* 4H-SiC [P63mc], Cd on Si's site, 4H polytype, hexagonal (h) Si site, charge +1, 3 unpaired electrons, no free-carrier scattering, 1e20 defects/cm³, averaged over directions: r2SCAN + T-matrix and Boltzmann transport (remark: this method missed its lab check on dopants that give free carriers; the defect's scattering is probably a little low; leaves out scattering by the defect's spin or reorientation) lattice thermal conductivity at 300 K with a boundary scattering length of 20 nm 24.9 W/m-K, lattice thermal conductivity at 300 K with a boundary scattering length of 100 nm 52.7 W/m-K, lattice thermal conductivity at 300 K with a boundary scattering length of 1000 nm 84.8 W/m-K
* ZnInGaO4 (indium gallium zinc oxide) [R3m], B at the In position, ordered model, charge +3, 1 unpaired electron, B relaxed off the site, no free-carrier scattering, 1e20 defects/cm³: PBEsol (partly with r2SCAN force constants) + T-matrix and Boltzmann transport (remark: the same calculation in r2SCAN missed its lab check on dopants that give free carriers; the defect's scattering is probably a little low; leaves out scattering by the defect's spin or reorientation; the real, disordered material conducts heat much less well) κ_L (⊥ c, 300 K) 15.3 W/m-K, phonon thermal conductivity parallel to the c-axis at T = 300 K 11.5 W/m-K